First-principles data

* Pt₂Ru (Immm, orthorhombic): GGA-PBE unit cell dimension a 2.770 Å, lattice parameter b 3.907 Å, lattice parameter c 8.288 Å
* Co₃Ru₂Si₅ (P4/mmm, tetragonal): GGA-PBEsol unit cell dimension a 2.865 Å, lattice parameter c 13.65 Å